With LDA, we obtain for Al₂Ga₂NP₃ (Cm, #8) (+1% (100) biaxial strain) a reciprocal of the direction-averaged inverse hole effective mass of 0.244 m_e.

With HLE17, we obtain for gamma-GeMg₂O₄ (under 5 GPa) (remark: doubtful) a reciprocal of the direction-averaged inverse hole effective mass of 1.128 m_e.

Calculations on Al6N5As (R3) (+1% biaxial strain in the (0001) plane) with r2SCAN yield a reciprocal of the direction-averaged inverse hole effective mass of 0.836 m_e, a strain energy per atom of 2.714 meV atom⁻¹ and a ⟨σ_∥⟩ (tension positive) of 3.734 GPa.

With WC, we obtain for PbCd3SeTe3 (Pmm2) (-0.5% biaxial strain in the (001) plane) (remark: doubtful) a reciprocal of the direction-averaged inverse hole effective mass of 1.345 m_e.

Calculations on C₆H₂B₂Cl₂O₄ (P1̄, #2) (under 2 GPa) with rVV10 (remark: doubtful) yield a reciprocal of the direction-averaged inverse hole effective mass of 1.451 m_e.

With PBEsol+D3, we obtain for Cd₂Mg₂S₃Se (R3m, #160) (in the Mg₂Zn₂S₃Se lattice) a reciprocal of the direction-averaged inverse hole effective mass of 0.473 m_e.

Calculations on H8N2ClF (F-43m) (at 5 GPa) with BEEF-vdW yield a reciprocal of the direction-averaged inverse hole effective mass of 1.900 m_e.

With HSE06, we obtain for Ag₃As₂O₈Sc (C2/m, #12) (+1.6% (100) biaxial strain) (remark: doubtful) a reciprocal of the direction-averaged inverse hole effective mass of 2.523 m_e.

With PBEsol, we obtain for the potassium tin arsenide K₂SnAs₂ (Ibam, #72) (+0.8% strain applied along the [010] axis) a reciprocal of the direction-averaged inverse hole effective mass of 1.261 m_e, a strain energy per atom of 0.143 meV atom⁻¹ and a σ (uniaxial, tension positive) of 0.178 GPa.

With rVV10, we obtain for CS2 (Cmce) (at 1.5 GPa) (remark: doubtful) a reciprocal of the direction-averaged inverse hole effective mass of 0.800 m_e.

Calculations on Al₂SSe₂ (I4₁md, #109) (under 1 GPa) with PBEsol yield a reciprocal of the direction-averaged inverse hole effective mass of 0.453 m_e.

With r2SCAN+D3(BJ), we obtain for O₆PbSrTe (P312, #149) a reciprocal of the direction-averaged inverse hole effective mass of 4.592 m_e.